Simulation summary

With r2SCAN+rVV10, we obtain for the reaction Se-Se + CH3OH → Se-OCH3 + H-Se of one molecule with one Se-Se bond in amorphous phase of GeSe$_{2}$ (one bond chosen as typical (2.34 Å), attacked Se coordinated by 1 Se and 1 Ge, leaving Se by 1 Se and 1 Ge, angle to the bond 98°) (remark: this method missed its lab check on reaction energies; a learned potential made the glass; counted from a lower form of the glass) a free energy change of the reaction at 25 °C with every gaseous species at 1 bar of 1.46 eV, a free energy change of the reaction at 400 °C with every gaseous species at 1 bar of 2.10 eV and a free energy change of the reaction at 900 °C with every gaseous species at 1 bar of 2.88 eV.